Calculated properties

Crystal; Symmetry; Case; Functional; Ionization energy [eV]
Cu1 O8 V3; P-1; (001) surface, terminated by O over O and V, from the bulk band edges; HSE06; 8.60